Simulation summary

HSEsol gives zinc-blende AlAs (F-43m) an ε$_{inf}$ of 8.20, a frequency of the lowest Γ-point optical mode of 366 cm⁻¹ and a maximum phonon frequency ω$_{max}$ at Γ (with NAC) of 407 cm⁻¹. When AlAs (F-43m) is measured, the electronic permittivity is 8.2 (zinc-blende). HSEsol gives TlPbBr3 (Cmcm) an ε$_{inf}$ of 4.85, a min. optical phonon freq. of 14 cm⁻¹ and a maximum vibrational wavenumber of 146.1 cm⁻¹. HSEsol gives HgBeTe2 (I-42d) an ε$_{inf}$ of 8.84, a frequency of the lowest Γ-point optical mode of 37 cm⁻¹ and a maximum phonon frequency ω$_{max}$ at Γ (with NAC) of 473 cm⁻¹. r2SCANh gives SnHf$_3$O$_8$ (P2, #3) an ε$_{inf}$ of 4.13, a frequency of the lowest Γ-point optical mode of 111 cm⁻¹ and a maximum phonon frequency ω$_{max}$ at Γ (with NAC) of 785 cm⁻¹. DFT (r2SCAN) predicts that monoclinic ZrO$_2$ has an ε$_{inf}$ of 4.85, a min. optical phonon freq. of 102 cm⁻¹, a maximum phonon frequency ω$_{max}$ at Γ (with NAC) of 806 cm⁻¹, a maximum principal refractive index n$_{max}$ of 2.24 and a largest principal Born effective charge of Zr of 5.76 e. Measurements on ZrO2 (phase not stated) find an electronic permittivity of 4.8 (refractive index squared). DFT (r2SCAN) predicts that ZrNd$_2$CaN$_4$ (Fmm2, #42) has an ε$_{inf}$ of 8.14, a frequency of the lowest Γ-point optical mode of 136 cm⁻¹, a maximum phonon frequency ω$_{max}$ at Γ (with NAC) of 585 cm⁻¹ and an average polar-mode frequency ⟨ω⟩ of 230 cm⁻¹. HSEsol predicts that Zn$_2$Mg$_2$TeSe$_3$ (C2, #5) has an ε$_{inf}$ of 5.38, a frequency of the lowest Γ-point optical mode of 69 cm⁻¹ and a maximum phonon frequency ω$_{max}$ at Γ (with NAC) of 319 cm⁻¹. DFT (r2SCAN) predicts that Ga2Se5 (C2/m) has an ε$_{inf}$ of 8.78. PBE0 predicts that Sr$_2$Na$_3$SbO$_6$ (C2/m, #12) has an ε$_{inf}$ of 2.96, a frequency of the lowest Γ-point optical mode of 89 cm⁻¹ and a maximum phonon frequency ω$_{max}$ at Γ (with NAC) of 604 cm⁻¹. DFT (r2SCAN) gives InScSe$_2$ (R$\bar{3}$m, #166) an ε$_{inf}$ of 10.48, a frequency of the lowest Γ-point optical mode of 42 cm⁻¹ and a maximum phonon frequency ω$_{max}$ at Γ (with NAC) of 291 cm⁻¹. r2SCANh predicts that two-layer pseudowollastonite (CaSiO3) (C2/c) has an ε$_{inf}$ of 2.64, a frequency of the lowest Γ-point optical mode of 79 cm⁻¹ and a maximum phonon frequency ω$_{max}$ at Γ (with NAC) of 1186 cm⁻¹. DFT (r2SCAN) gives BeAl2O4 (Pnma) an ε$_{inf}$ of 2.99, a frequency of the lowest Γ-point optical mode of 161 cm⁻¹ and a maximum phonon frequency ω$_{max}$ at Γ (with NAC) of 1099 cm⁻¹.